[r2SCAN meta-GGA] Zr3Ti2Ga3 (P63/mcm, #193): imaginary part of the dielectric constant due to interband transitions at 3 eV = 13, imaginary part of the dielectric constant due to interband transitions at 5 eV = 7.7
[r2SCAN meta-GGA] La2ScGa (P21/m): imaginary part of the dielectric constant due to interband transitions at 0.5 eV = 68, imaginary part of the dielectric constant due to interband transitions at 0.75 eV = 54, imaginary part of the dielectric constant due to interband transitions at 1 eV = 43, imaginary part of the dielectric constant due to interband transitions at 1.25 eV = 39, imaginary part of the dielectric constant due to interband transitions at 1.5 eV = 31, imaginary part of the dielectric constant due to interband transitions at 2 eV = 24